DFT results

clean Ge(111)-(2×2) with adatoms, neutral Si atom on Ge's site, 1.66 nm² cell by RPBE//r2SCAN+rVV10 (remark: r2SCAN+rVV10 missed its lab check) => segregation energy from the sixth atomic layer to an adatom's place (negative if favourable) 0.45 eV, segregation energy from the sixth atomic layer to the top atomic layer (a site that bears an adatom) (negative if favourable) 0.17 eV, segregation energy from the sixth atomic layer to the top atomic layer (a threefold site) (negative if favourable) 0.38 eV, ΔE_seg from layer 6 to layer 2, negative when the atom prefers layer 2 -0.01 eV, ΔE_seg(L6→L3), negative for favourable segregation -0.01 eV
clean Ga-adatom GaN(000-1)-(2×2) surface, neutral Si atom on Ga's site, 1.05 nm² cell by rev-vdW-DF2//r2SCAN+rVV10 (remark: r2SCAN+rVV10 missed its lab check; the polar slab has an unscreened field; the reference has a trapped carrier, so it depends on that one's depth) => segregation energy from the sixth atomic layer to an adatom's place (negative if favourable) 1.50 eV, ΔE_seg from layer 6 to layer 2, negative when the atom prefers layer 2 -0.83 eV, ΔE_seg (L6 → L4), <0 favourable -0.15 eV